Simulation summary

The reaction Hf* + H(Me2amd)(g) → Hf(Me2amd)* + H* (on O) (Me2amd = N,N'-dimethylacetamidinate) at a top Hf atom (originally bonded to 5 O) on bare amorphous HfO$_2$ surface (surface unit cell of 1.19 nm²) was studied in HSE06-D3(BJ)//r2SCAN+rVV10 (remark: not checked against measurements; one patch of a glass that a learned potential made), where its reaction energy of the ligand's uptake equals -2.75 eV.
Within rev-vdW-DF2//r2SCAN+rVV10, the reaction Al(hfac)* + Hhfac(g) → Al(hfac)2* + H* (on O) at a top Al atom (originally bonded to 3 O) on bare α-Al2O3(0001) (1.37 nm² cell) (remark: not checked against measurements; crowded by its periodic images) is found to have a reaction energy of the ligand's uptake of -2.34 eV.